First-principles data

According to r2SCAN meta-GGA, Ag at the Σ11 (113)[1-10] symmetric tilt grain boundary in fcc Rh (substituting for Rh 2.3 Å from the boundary plane, one solute atom per 0.84 nm²) (remark: this method missed its lab check) has a segregation energy from a substitutional site in bulk Rh (negative if bound) of -0.04 eV.